Simulation summary

Formula & Symmetry & Method & Result \\
\hline
CsI2Tl & P-3m1, trigonal & PET-MAD-S 1.6 (machine-learned potential) & elastic modulus C$_{44}$ 10.10 GPa; Hill-averaged Poisson ratio 0.323; aggregate compressional wave velocity V$_P$ 1.961 km/s; v$_t$ (polycrystal) 1.002 km/s; Debye temperature (elastic) 90.58 K \\
Ru$_2$PtNi$_2$Si$_{10}$ & R3m, No. 160 & PET-OMat-S (machine-learned potential) & elastic modulus C$_{44}$ 34.24 GPa; Hill-averaged Poisson ratio 0.398; aggregate compressional wave velocity V$_P$ 5.649 km/s; v$_t$ (polycrystal) 2.324 km/s; Debye temperature (elastic) 319.5 K \\
ordered CoSi$_{0.25}$Ge$_{0.75}$ & R3, No. 146 & r2SCAN meta-GGA & elastic modulus C$_{44}$ 87.51 GPa; Hill-averaged Poisson ratio 0.285; aggregate compressional wave velocity V$_P$ 6.066 km/s; v$_t$ (polycrystal) 3.326 km/s; Debye temperature (elastic) 487.3 K \\
CsCl-type lithium auride & Pm$\bar{3}$m, No. 221 & AM05 & elastic modulus C$_{44}$ 51.69 GPa; Hill-averaged Poisson ratio 0.364 \\
Ti2PtAu & P4/mmm & PET-OMat-S (machine-learned potential) & elastic modulus C$_{44}$ 89.76 GPa; Hill-averaged Poisson ratio 0.318; aggregate compressional wave velocity V$_P$ 4.380 km/s; v$_t$ (polycrystal) 2.265 km/s; Debye temperature (elastic) 298.2 K \\
BaHfFe2Si2 & P4mm & SevenNet-0 (machine-learned potential) & elastic modulus C$_{44}$ 26.27 GPa \\
PtCoSi$_4$ & R$\bar{3}$m, No. 166 & MACE-MPA-0 (machine-learned potential) & elastic modulus C$_{44}$ 44.00 GPa; Hill-averaged Poisson ratio 0.380; aggregate compressional wave velocity V$_P$ 5.652 km/s; v$_t$ (polycrystal) 2.489 km/s; Debye temperature (elastic) 342.2 K \\
W$_2$CoCu & P4/mmm, No. 123 & PET-OMat-S (machine-learned potential) & elastic modulus C$_{44}$ 144.7 GPa; Hill-averaged Poisson ratio 0.341; aggregate compressional wave velocity V$_P$ 4.726 km/s; v$_t$ (polycrystal) 2.321 km/s; Debye temperature (elastic) 325.0 K \\